## CrB2O4F in P3_2
PBE+U results
mean atomic volume: 9.1 Å3/atom